Formula  Symmetry  Theory  Remark  Result
RuB  I41md  rev-vdW-DF2  doubtful: it includes the strain energy of another functional's geometry  enthalpy of formation -0.2 eV per atom
LaZrGe  P4/nmm  vdW-DF  -  D(E) averaged from about 0.4 eV below to about 0.4 eV above EF 1.228 states/eV per atom